Computed values

Within r2SCAN on HSE06 geometries, antisite Zn on the Ga sublattice next to an O-site vacancy (Zn_Ga–V_O) in monoclinic IGZO in P2/m (Ga and Zn ordered in rows, charge 0, spin 1/2, on the O site with 2 Ga and 2 Zn at a mean 1.99 Å, about Cs symmetry, nucleus: Zn with 4 O at 1.97 to 2.21 Å, with the most spin, mean of 2 alike) (remark: this charge is never the stable one; the isotropic part lacks core polarization) is found to have a ⁶⁷Zn isotropic hyperfine interaction A_iso of 178 MHz and an axial hyperfine parameter b(⁶⁷Zn) (where A∥ = a + 2b) of 6.44 MHz.
Zn-site Cu next to O-site N (Cu_Zn–N_O) in wurtzite zinc oxide (charge -1, spin 1/2, about C3v symmetry, nucleus: Zn with 4 O at 1.95 to 1.99 Å, 3.22 Å from the atom with the most spin, mean of 6 alike) was studied in PBEsol on HSE06 geometries (remark: the isotropic part lacks core polarization), where its ⁶⁷Zn isotropic hyperfine interaction A_iso equals -1.76 MHz and its axial hyperfine parameter b(⁶⁷Zn) (where A∥ = a + 2b) equals 0.09 MHz.
Ga-site Zn next to Ga-site Zn (Zn_Ga–Zn_Ga) in wurtzite gallium nitride (charge 0, spin 1, about Cs symmetry, nucleus: Zn with 4 N at 1.99 to 2.06 Å, part of the defect, 2.06 Å from the atom with the most spin, mean of 2 alike) was studied in PBEsol on HSE06 geometries (remark: probably depends on the cell's size; the isotropic part lacks core polarization), where its ⁶⁷Zn isotropic hyperfine interaction A_iso equals -12.3 MHz and its axial hyperfine parameter b(⁶⁷Zn) (where A∥ = a + 2b) equals 2.21 MHz.
Within DD-PBE0 on HSE06 geometries, Al-site Ca next to Al-site Zn (Ca_Al–Zn_Al) in α-alumina in R-3c (charge -1, spin 1/2, about C1 symmetry, nucleus: Zn with 5 O at 1.90 to 2.25 Å, part of the defect, 2.33 Å from the atom with the most spin) (remark: the isotropic part lacks core polarization) is found to have a ⁶⁷Zn isotropic hyperfine interaction A_iso of -18.9 MHz and an axial hyperfine parameter b(⁶⁷Zn) (where A∥ = a + 2b) of -1.60 MHz.
Ga-site Hf next to Ga-site Zn (Hf_Ga–Zn_Ga) in monoclinic gallium oxide (charge +1, spin 1/2, on the Ga site with 4 O at a mean 1.84 Å and the Ga site with 6 O at a mean 2.00 Å, about C1 symmetry, nucleus: Zn with 4 O at 1.90 to 1.98 Å, part of the defect, 1.98 Å from the atom with the most spin) was studied in PBEsol on HSE06 geometries (remark: the isotropic part lacks core polarization), where its ⁶⁷Zn isotropic hyperfine interaction A_iso equals -9.97 MHz and its axial hyperfine parameter b(⁶⁷Zn) (where A∥ = a + 2b) equals -2.08 MHz.